DFT results

According to r2SCAN+rVV10, Bi4Zn2Ca3 in C2/m (remark: metallic, and in good metals electrons carry most of the heat) has a K/G of 1.88, a longitudinal wave velocity of 3.08 km s⁻¹, a transverse sound velocity of 1.72 km s⁻¹, a vm of 1.91 km s⁻¹, a Debye characteristic temperature of 188 K and a κ_min of 0.39 W/m·K.
At the r²SCAN level, Sn2MgSc in I4/mmm (remark: metallic, and in good metals electrons carry most of the heat) shows a K/G of 2.27, a longitudinal wave velocity of 4.23 km s⁻¹, a transverse sound velocity of 2.23 km s⁻¹, a vm of 2.49 km s⁻¹, a Debye characteristic temperature of 262 K and a κ_min of 0.60 W/m·K.
According to r²SCAN, ZrSe3O9 in Cc has a K/G of 2.38, a longitudinal wave velocity of 4.00 km s⁻¹, a transverse sound velocity of 2.08 km s⁻¹, a vm of 2.33 km s⁻¹, a Debye characteristic temperature of 275 K and a κ_min of 0.72 W/m·K.
According to r²SCAN, ZnIrCa4 in C2/c (remark: metallic, and in good metals electrons carry most of the heat) has a K/G of 2.47, a longitudinal wave velocity of 3.40 km s⁻¹, a transverse sound velocity of 1.74 km s⁻¹, a vm of 1.95 km s⁻¹, a Debye characteristic temperature of 189 K and a κ_min of 0.41 W/m·K.